HSE06 (relaxed in HSE06) + transition-state theory with r2SCAN prefactors run on H_i defect in amorphous Sn-Zn oxide, cation ratio Sn:Zn = 1:2, 154-atom cell, configuration 2 (remark: a learned potential made the glass; the activation energy is too high, to judge by measurements on In-Ga-Zn oxides) finished: activation energy of the defect's diffusivity (charge +1, 100 to 400 °C) = 1.17 eV, log10 of the diffusivity's Arrhenius prefactor in cm²/s (charge +1, 100 to 400 °C) = -0.2
DD-PBE0 + transition-state theory with r2SCAN prefactors run on H interstitial in amorphous In-Sn-Zn-O (In:Sn:Zn = 4:1:1), 150-atom cell, configuration 1 (remark: a learned potential made the glass; the activation energy is too high, to judge by measurements on In-Ga-Zn oxides) finished: activation energy of the defect's diffusivity (charge +1, 100 to 400 °C) = 1.11 eV, log10 of the diffusivity's Arrhenius prefactor in cm²/s (charge +1, 100 to 400 °C) = -1.2
HSE06 (relaxed in HSE06) + transition-state theory with r2SCAN prefactors run on O vacancy in low-density a-InGaZnO4 (density 4.75 g/cm³), 168-atom cell, configuration 8 (remark: a learned potential made the glass; not checked against measurements; corrected for the glass's own relaxation; a lower path may be missing) finished: activation energy of the defect's diffusivity (charge +2, 100 to 400 °C) = 1.35 eV, log10 of the diffusivity's Arrhenius prefactor in cm²/s (charge +2, 100 to 400 °C) = -2.6
DD-PBE0 + transition-state theory with r2SCAN prefactors run on H interstitial in amorphous In-Sn-Zn-O (In:Sn:Zn = 1:1:1), 150-atom cell, configuration 3 (remark: a learned potential made the glass; the activation energy is too high, to judge by measurements on In-Ga-Zn oxides) finished: activation energy of the defect's diffusivity (charge +1, 100 to 400 °C) = 1.00 eV, log10 of the diffusivity's Arrhenius prefactor in cm²/s (charge +1, 100 to 400 °C) = -3.2
HSE06 + transition-state theory with r2SCAN prefactors run on H interstitial in amorphous In-Ga-Zn-O (In:Ga:Zn = 2:2:1), 168-atom cell, configuration 7 (remark: a learned potential made the glass; the activation energy is too high, to judge by measurements) finished: activation energy of the defect's diffusivity (charge +1, 100 to 400 °C) = 1.02 eV, log10 of the diffusivity's Arrhenius prefactor in cm²/s (charge +1, 100 to 400 °C) = -1.7
HSE06 (relaxed in HSE06) + transition-state theory with r2SCAN prefactors run on an O vacancy in amorphous In2O3, 180-atom sample no. 6 (remark: a learned potential made the glass; not checked against measurements; corrected for the glass's own relaxation) finished: activation energy of the defect's diffusivity (charge +2, 100 to 400 °C) = 1.28 eV, log10 of the diffusivity's Arrhenius prefactor in cm²/s (charge +2, 100 to 400 °C) = 0.5
DD-PBE0 + transition-state theory with r2SCAN prefactors run on H_i defect in amorphous In-Sn oxide, cation ratio In:Sn = 9:1, 153-atom cell, configuration 1 (remark: a learned potential made the glass; the activation energy is too high, to judge by measurements on In-Ga-Zn oxides) finished: activation energy of the defect's diffusivity (charge +1, 100 to 400 °C) = 1.27 eV, log10 of the diffusivity's Arrhenius prefactor in cm²/s (charge +1, 100 to 400 °C) = -1.0
HSE06 (relaxed in HSE06) + transition-state theory with r2SCAN prefactors run on V_O defect in amorphous In-Ga-Zn oxide, In/Ga/Zn = 2/1/1, 171-atom cell, configuration 2 (remark: a learned potential made the glass; not checked against measurements; corrected for the glass's own relaxation) finished: activation energy of the defect's diffusivity (charge +2, 100 to 400 °C) = 1.19 eV, log10 of the diffusivity's Arrhenius prefactor in cm²/s (charge +2, 100 to 400 °C) = -1.0